At the RPBE + defect scattering theory level, an interstitial O atom in Pt$_{2}$Al$_{3}$ in P$\bar{3}$m1, No. 164 (after kicking one platinum atom out of its site) (remark: not checked against measurements; less reliable, as a host atom has left its site; spin-orbit coupling would change it) shows a Δρ$_{0}$,avg/c in the dilute limit of 34.3 μΩ cm per at.%. According to LC-ωPBE-D3(BJ)/SMD//B3LYP-D4 with no outer waters, the aqueous equilibrium [Ti(H2O)6]³⁺ + C2H6O7P2²⁻ ⇌ [Ti(C2H6O7P2)(H2O)4]⁺ + 2 H2O (ligand, in any protonation state: 1-hydroxyethane-1,1-diphosphonate) (remark: the same calculation in ωB97M-V/SMD missed its lab check; the method's mean absolute error on like measurements is 10.4 log units) has a common logarithm of the equilibrium binding constant at 25 °C of 25.2.